Simulation summary

[LDA] orthorhombic RuB2, Ag_Ru defect, 1 of 16 replaced (remark: doubtful: it includes the strain energy of another functional's geometry): substitution energy E_sub = 4.62 eV